First-principles data

Calculations on the reaction C5H14NSi* + H2 → SiMe3(NMe2) + H* at a full inhibitor layer of (dimethylamino)trimethylsilane (bound by SiMe3(NMe2) → SiC5H14N* + ½ H2; 2.0 per nm²) on clean tungsten (110) surface (supercell area of 1.48 nm²) with r²SCAN+rVV10 (remark: this method missed its lab check on layers' densities and losses; the saddle may be that of another motion) yield a barrier height measured from the adsorbed state of 0.28 eV, an E_TS relative to the separated reactants of 0.24 eV and a maximum barrier from a local minimum on the reaction path of 1.50 eV.

With transition-state theory on ωB97M-V//r²SCAN+rVV10, we obtain for the reaction Ru(cymene)(chd·H)* + H2 → RuH(cymene)* + chd·H2 on hydroxylated monoclinic ZrO2(-111), with 4.5 bridging OH per nm², carrying the product of O-H* + Ru(cymene)(chd) → O-Ru(cymene)(chd·H)* (in-plane cell area 1.33 nm², pressure of the gas 10 Pa) (remark: not checked against measurements; a lower path may exist) a log10(net TOF / s⁻¹) at 150 °C, without competing reactions of -8.9, a log10(net TOF / s⁻¹) at 250 °C, without competing reactions of -6.1, a log10(net TOF / s⁻¹) at 350 °C, without competing reactions of -4.4 and a log10(net TOF / s⁻¹) at 450 °C, without competing reactions of -3.3.

Calculations on the reaction O-[C4H12NSi]* + MoO2Cl2 → O-MoO2Cl* + [C4H12NSi]Cl at a full inhibitor layer of bis(dimethylamino)dimethylsilane (bound by SiMe2(NMe2)2 + H* → SiC4H12N* + C2H7N; 1.7 per nm²), less one molecule per cell, on amorphous HfO2 with 6.7 OH per nm² (1.19 nm² cell) with r²SCAN+rVV10 (remark: one patch of a glass that a learned potential made) yield a Si–Cl distance of the forming or breaking bond in the activated complex of 2.30 Å, a Mo–O distance of the forming or breaking bond in the activated complex of 1.92 Å, a Si–O distance of the forming or breaking bond in the activated complex of 2.08 Å and a Mo–Cl distance of the forming or breaking bond in the activated complex of 2.77 Å.

With optB88-vdW//r²SCAN+rVV10, we obtain for the reaction N-H* + NiCp2 → N-Ni(C5H5)* + CpH (NiCp2 = bis(cyclopentadienyl)nickel) on a-Si3N4 with 4.3 NH2/nm² and 4.3 NH/nm² (supercell area of 1.16 nm²) (remark: not checked against measurements; its edge-sharing tetrahedra may be unusually reactive; one patch of a glass that a learned potential made; the slab has a lower form) a final-state energy with products adsorbed, relative to reactants at infinite separation of -0.43 eV, an overall energy change of reaction from isolated reactants to isolated products of 0.61 eV, a net reaction energy with reactants and products at infinite separation and the surface annealed of 0.48 eV and a product desorption energy of 1.04 eV.

Calculations on the reaction Si-H* + RuCp2 → Si-Ru(C5H5)* + CpH (with further changes of bonds; RuCp2 = bis(cyclopentadienyl)ruthenium) on Si(100)-(2×1) surface with one OH and one H per dimer and all OH groups aligned on one side of the row (supercell area of 1.18 nm²) with optB88-vdW//r²SCAN+rVV10 (remark: not checked against measurements; other bonds change too) yield an overall energy change of reaction from isolated reactants to isolated products of 0.50 eV.

With optB88-vdW//r²SCAN+rVV10, we obtain for the reaction O-H* + MoO2Cl2 → O-MoOCl2(OH)* on Si0.5Ge0.5(100), with OH on each dimer's Si and H on its Ge, on alternate sides of the row (1.22 nm² cell) (remark: not checked against measurements; one random arrangement of the alloy) a final-state energy with products adsorbed, relative to reactants at infinite separation of -1.02 eV.

Calculations on the reaction [C4H11O3Si]H* + Hf(NMe2)4 → [C4H11O3Si]Hf(NMe2)3* + HNMe2 (Hf(NMe2)4 = tetrakis(dimethylamido)hafnium) at a full inhibitor layer of butyltrihydroxysilane (bound by Si(nBu)(OH)3 → SiC4H11O3* + ½ H2; 5.1 per nm²) on clean ruthenium (0001) surface (in-plane cell area 1.57 nm², pressure of the gas 10 Pa) with transition-state theory on optB88-vdW//r²SCAN+rVV10 (remark: not checked against measurements; a product has no bond to the surface, and might desorb; an unconfirmed saddle; the separated products may be too high; with estimated vibrations) yield a log10(net TOF / s⁻¹) at 150 °C, without competing reactions of -14.6, a log10(net TOF / s⁻¹) at 250 °C, without competing reactions of -13.1 and a log10(net TOF / s⁻¹) at 350 °C, without competing reactions of -12.0.

With transition-state theory on rev-vdW-DF2//r²SCAN+rVV10, we obtain for tetrakis(ethylmethylamido)hafnium adsorbed on bare cubic TaN(100), distorted (1.54 nm² cell) (remark: not checked against measurements; a structure isn't fully relaxed; its electronic state is in doubt; the ideal slab's distortion is peculiar to this cell) a k_B T² d ln k_des/dT for molecular desorption at 250 °C of 2.98 eV, a log10 of the rate constant for non-dissociative desorption in s⁻¹ at 150 °C of -11.4, a log10 of the rate constant for non-dissociative desorption in s⁻¹ at 250 °C of -4.6, a log10 of the rate constant for non-dissociative desorption in s⁻¹ at 350 °C of 0.0 and a log10 of the rate constant for non-dissociative desorption in s⁻¹ at 450 °C of 3.3.

Calculations on H2 adsorbed on a full inhibitor layer of 1,2,4-triazole (bound by triazole → C2H2N3* + ½ H2; 5.6 per nm²) on clean (100) surface of TiN (supercell area of 1.78 nm²) with rev-vdW-DF2//r²SCAN+rVV10 (remark: r2SCAN+rVV10 missed its lab check on layers' densities and losses) yield an adsorption energy of the intact molecule, negative when bound of -0.06 eV.

Calculations on the reaction HfCp2Me2 → Hf(C5H5)2Me* + Me* (HfCp2Me2 = bis(cyclopentadienyl)dimethylhafnium) on bare Co(0001) (0.84 nm² cell) with r²SCAN+rVV10 (remark: this method missed its lab check on barriers; an approximate top, which may be no true saddle; crowded by its periodic images) yield a barrier height measured from the adsorbed state of 0.23 eV and an E_TS relative to the separated reactants of -1.10 eV.

Calculations on the reaction C3H9OSi* + H2 → C3H10OSi + H* at a full inhibitor layer of (dimethylamino)trimethylsilane (bound by SiMe3(NMe2) + H* → SiC3H9* + C2H7N; 2.5 per nm²) on disordered RuO2 on Ru(0001) with an OH density of 3.8 nm⁻² (ruthenium native-oxide model) (supercell area of 1.57 nm²) with r²SCAN+rVV10 (remark: this method missed its lab check on layers' densities and losses; an unconfirmed saddle; one patch of a glass that a learned potential made; the saddle covers only part of the step; the top comes before the co-reactant splits) yield an E_TS relative to the separated reactants of 0.23 eV and a maximum barrier from a local minimum on the reaction path of 0.18 eV.

Calculations on the reaction C2H3O2* + H2 → AcOH + H* at a full inhibitor layer of acetic acid (bound by AcOH → C2H3O2* + H*; 3.2 per nm²) on bare (001) face of TiSi2 in the C54 structure (Strukturbericht notation) (supercell area of 1.57 nm²) with RPBE//r²SCAN+rVV10 (remark: r2SCAN+rVV10 missed its lab check on layers' densities and losses; other bonds change too; the slab has a lower form) yield a final-state energy with products adsorbed, relative to reactants at infinite separation of 0.26 eV, an overall energy change of reaction from isolated reactants to isolated products of 0.15 eV and a product desorption energy of -0.11 eV.

Calculations on the initial uptake of B2H6 with no inhibitor on H:Si0.5Ge0.5(100)-2×1 (one H per dimer atom) vs a-SiO2 (4.1 OH nm⁻²) (under 10 Pa of precursor) with transition-state theory on HSE06-D3(BJ)//r²SCAN+rVV10 (no better than guessing on published processes) (remark: r2SCAN+rVV10 missed its lab check on sticking probabilities; first steps on ideal surfaces, not a film's selectivity; one patch of a glass that a learned potential made; the slab has a lower form; this approach missed its lab check on selectivity; uptake on H-terminated SiGe may be too low) yield an uptake-rate ratio, H-terminated SiGe over SiO2, as log10, at 400 °C of -2.1, an uptake-rate ratio, H-terminated SiGe over SiO2, as log10, at 500 °C of -1.6 and an uptake-rate ratio, H-terminated SiGe over SiO2, as log10, at 600 °C of -1.3.

Calculations on (cyclopentadienyl)indium adsorbed on a full inhibitor layer of (dimethylamino)trimethylsilane (bound by SiMe3(NMe2) → SiC5H14N* + ½ H2; 2.0 per nm²) on clean molybdenum (110) surface (in-plane cell area 1.54 nm², pressure of the gas 10 Pa) with transition-state theory on rev-vdW-DF2//r²SCAN+rVV10 (remark: not checked against measurements; it binds more strongly between the inhibitors; rates may be too high at low temperature; with estimated vibrations) yield a log10 of the equilibrium site occupancy (fraction of sites) by the intact molecule at 250 °C, neglecting reactions of -9.5.

Calculations on the reaction O-H* + HfCl4 → O-HfCl3* + HCl at a full inhibitor layer of (dimethylamino)trimethylsilane (bound by SiMe3(NMe2) + H* → SiC3H9* + C2H7N; 2.8 per nm²) on OH-terminated wurtzite ZnO(0001) with a bridging hydroxyl density of 5.6 nm⁻² (in-plane cell area 1.44 nm², pressure of the gas 10 Pa) with transition-state theory on r²SCAN+rVV10 (remark: not checked against measurements; a surface atom is drawn up, over an unknown barrier; from a constrained structure, not a true saddle; other bonds change too; the polar slab has an unscreened field; the top may be a constrained point on the way into the layer; with estimated vibrations) yield a log10 of the forward prefactor in s⁻¹ at 250 °C, with the adsorbed state as the initial state of 12.1 and a log10 of the rate constant from the adsorbed state in s⁻¹ at 250 °C of 6.8.

With transition-state theory on optB88-vdW//r²SCAN+rVV10, we obtain for tricarbonyl(trimethylenemethane)ruthenium adsorbed on a full inhibitor layer of (dimethylamino)trimethylsilane (bound by SiMe3(NMe2) → SiC5H14N* + ½ H2; 2.0 per nm²), less one molecule per cell, on clean copper (100) surface (in-plane cell area 1.01 nm², pressure of the gas 10 Pa) (remark: not checked against measurements; with estimated vibrations) a log10 of the equilibrium site occupancy (fraction of sites) by the intact molecule at 250 °C, neglecting reactions of -5.1.

Calculations on the reaction C2H3O2* + H2O → AcOH + OH* at a full inhibitor layer of acetic acid (bound by AcOH + OH* → C2H3O2* + H2O; 4.1 per nm²) on native oxide of molybdenum, modeled as amorphous MoO3 with 4.1 OH per nm² (supercell area of 1.46 nm²) with optB88-vdW//r²SCAN+rVV10 (remark: r2SCAN+rVV10 missed its lab check on layers' densities and losses; from a constrained structure, not a true saddle; one patch of a glass that a learned potential made) yield a barrier height measured from the adsorbed state of 0.48 eV and an E_TS relative to the separated reactants of 0.06 eV.

With transition-state theory on rev-vdW-DF2//r²SCAN+rVV10, we obtain for the reaction O-H* + HfCp(NMe2)3 → O-Hf(NMe2)3* + CpH (HfCp(NMe2)3 = (cyclopentadienyl)tris(dimethylamido)hafnium) on amorphous InGaZnO4 with 6.9 OH per nm² (1.16 nm² cell, gas at 10 Pa) (remark: this method missed its lab check on sticking probabilities; a higher saddle may lie on the way; crowded by its periodic images; one patch of a glass that a learned potential made; the slab has a lower form) a log10(net TOF / s⁻¹) at 150 °C, without competing reactions of 4.1, a log10(net TOF / s⁻¹) at 250 °C, without competing reactions of 4.1, a log10(net TOF / s⁻¹) at 350 °C, without competing reactions of 4.0 and a log10(net TOF / s⁻¹) at 450 °C, without competing reactions of 4.0.

With transition-state theory on r²SCAN+rVV10, we obtain for the reaction Ru(EtCp)2 → RuC14H17* + H* (Ru(EtCp)2 = bis(ethylcyclopentadienyl)ruthenium) at a full inhibitor layer of butanethiol (bound by BuSH → C4H9S* + H*; 0.7 per nm²) on dried amorphous SiO2, with strained, exposed Si and 1.4 free OH per nm² (1.45 nm² cell, gas at 10 Pa) (remark: not checked against measurements; from a constrained structure, not a true saddle; one patch of a glass that a learned potential made; the slab has a lower form; with estimated vibrations) an Arrhenius activation energy at 250 °C, relative to the adsorbed state of 2.04 eV, a log10 of the forward prefactor in s⁻¹ at 250 °C, with the adsorbed state as the initial state of 11.1, a log10 of the rate constant from the adsorbed state in s⁻¹ at 250 °C of -8.6, a log10(k_rev/s⁻¹) at 250 °C of 2.9 and a log10(r_fwd / s⁻¹) per site at 250 °C, reverse reaction neglected of -14.3.

With ωB97M-V//r²SCAN+rVV10, we obtain for the reaction Ru(PhEt)(Et-chd) → Ru(PhEt)* + Et-chd (Ru(PhEt)(Et-chd) = (1-ethyl-1,4-cyclohexadiene)(ethylbenzene)ruthenium) on bare amorphous Al2O3 (1.11 nm² cell) (remark: not checked against measurements; one patch of a glass that a learned potential made) a final-state energy with products adsorbed, relative to reactants at infinite separation of -1.07 eV, an overall energy change of reaction from isolated reactants to isolated products of 0.01 eV and a product desorption energy of 1.08 eV.

Calculations on the reaction [C6H6N]* + MoCl5 → Cl* + [C6H6N]MoCl4 at a full inhibitor layer of aniline (bound by aniline + OH* → C6H6N* + H2O; 3.3 per nm²), less one molecule per cell, on hydroxylated hexagonal La2O3(0001) slab with a surface OH concentration of 10.0 nm⁻² (in-plane cell area 1.20 nm², pressure of the gas 10 Pa) with transition-state theory on rev-vdW-DF2//r²SCAN+rVV10 (remark: not checked against measurements; the adsorbed precursor is ionized, so this holds only at about one per cell; the slab has a lower form; the surface has many forms, and lower ones may exist; with estimated vibrations) yield a log10 of the rate constant from the adsorbed state in s⁻¹ at 400 °C of 10.1.

Calculations on the reaction O-H* + RuCp2 → O-Ru(C5H5)* + CpH (RuCp2 = bis(cyclopentadienyl)ruthenium) on OH-terminated 4H-SiC(0001) (one OH per surface Si atom) (in-plane cell area 0.98 nm², pressure of the gas 10 Pa) with transition-state theory on optB88-vdW//r²SCAN+rVV10 (remark: not checked against measurements; on the hexagonally stacked one of this polytype's two terraces) yield a −k_B d ln k_des/d(1/T) of the gaseous product at 250 °C of 0.36 eV and a log10 of the first-order rate constant for desorption of the gaseous product in s⁻¹ at 250 °C of 12.1.

Calculations on the reaction MoOCl4 → MoCl4* + O* on clean rhodium (111) surface (supercell area of 0.99 nm²) with r²SCAN+rVV10 (remark: r2SCAN+rVV10's magnetism here may be an artefact) yield a transition-state Bader charge of the reacting Rh atom of 0.04 e, a transition-state Bader charge of the reacting Mo atom of 1.64 e and a transition-state Bader charge of the reacting O atom of -0.83 e.

With transition-state theory on optB88-vdW//r²SCAN+rVV10, we obtain for the reaction [C2H4O]H* + MoO2Cl2 → [C2H4O]MoO2Cl* + HCl at a full inhibitor layer of ethanol (bound by EtOH → C2H5O* + ½ H2; 4.2 per nm²) on clean platinum (111) surface (in-plane cell area 1.67 nm², pressure of the gas 10 Pa) (remark: not checked against measurements; an unconfirmed saddle; the reference layer relaxed to a lower form; the separated products may be too high; with estimated vibrations) a log10(net TOF / s⁻¹) at 250 °C, without competing reactions of 0.7, a log10(net TOF / s⁻¹) at 400 °C, without competing reactions of 0.4 and a log10(net TOF / s⁻¹) at 550 °C, without competing reactions of 0.3.